DFT-PBEsol predicts that LaAuS3 (No. 11) has a heat of formation of -1.11 eV per atom.